Calculated properties

[PBEsol ΔSCF on HSE06 geometries] Si3N4 on polar GaN surfaces, Si atom (bonded to 3 N at 1.73 to 1.80 Å; 1.7 Å from the defect's centre; 4.5 Å into the amorphous Si3N4 from the interface at the Ga face (0001) of GaN) at an N vacancy (charge 0; spin moment 1 μB; 3.4 Å into the amorphous Si3N4 from the interface at the Ga face (0001) of GaN) in a stack (remark: atoms' shifts narrowly missed their lab check; one small model of the interface; the frozen core made Si's shifts 12% too large in test molecules): initial-state part of the Si 2p shift (relative to the mean line inside the amorphous Si3N4 without the defect) = -0.10 eV, final-state (screening) part of the Si 2p shift (relative to the mean line inside the amorphous Si3N4 without the defect) = -0.67 eV